Computed values

Crystal; Case; Functional; Remark; Surface stress f along the 5.19 Å cell axis (f > 0 for tension) [N/m]; Surface stress in the in-plane direction orthogonal to the 5.19 Å edge of the surface cell (positive values tensile) [N/m]; Absolute shear surface stress along the 5.19 Å lattice vector [N/m]
antipolar o-HfO₂ (100) film (Pbca, freestanding, 6 cation layers thick); indexed using lattice parameters 10.0, 5.2 and 5.0 Å, applied biaxial strain of +3%, nothing adsorbed; r2SCAN+rVV10; "not checked against measurements; it may have no barrier to the lower form; only metastable"; -2.85; -0.56; 0.00